{"formula": "O-vacancy–H complex near the interface of Hf0.5Zr0.5O2 on SiO2 on Si(001)", "case": "at 0.1 Å from interface 2 into a-Hf0.5Zr0.5O2 (first SiO2/a-Hf0.5Zr0.5O2 interface)", "xc": "r2SCAN meta-GGA", "remark": "one site in one model; shallow levels aren't counted; the passivant doesn't stay bonded at the defect; includes a wider rearrangement of the stack; its depth differs with its charge", "thermodynamically stable charge state with the Fermi level at the Si valence band maximum [e]": 3, "stable defect charge at the n-type limit of the Si gap (EF = E_CBM) [e]": 1}
{"formula": "V_O + Cl near the Si4O5N2/Si(001) interface", "case": "a-Si4O5N2 side of interface 1, d = 0.3 Å", "xc": "TASK", "remark": "one site in one model; shallow levels aren't counted; the passivant doesn't stay bonded at the defect; its depth differs with its charge", "thermodynamically stable charge state with the Fermi level at the Si valence band maximum [e]": 1, "stable defect charge at the n-type limit of the Si gap (EF = E_CBM) [e]": -1}
{"formula": "interstitial H near the interfaces of ZrO2 over SiO2 on Si(001)", "case": "a-ZrO2 region, 2.0 Å from interface 3 (second interface of SiO2 with ZrO2), 1×O at q = +1, 2×Zr at q = -1", "xc": "HSE06 hybrid DFT", "remark": "one site in one model; shallow levels aren't counted; its depth differs with its charge", "thermodynamically stable charge state with the Fermi level at the Si valence band maximum [e]": 1, "stable defect charge at the n-type limit of the Si gap (EF = E_CBM) [e]": -1}
{"formula": "V_Si near the interface of HfO2/SiO2 on Si(110)", "case": "2.7 Å into the Si from interface 4, the lower (110) face of Si against SiO2, at a site bonded to 4 Si", "xc": "r2SCAN meta-GGA", "remark": "one site in one model; shallow levels aren't counted; a nearby site is lower; a lower state of another sort isn't counted", "thermodynamically stable charge state with the Fermi level at the Si valence band maximum [e]": 1, "stable defect charge at the n-type limit of the Si gap (EF = E_CBM) [e]": -1}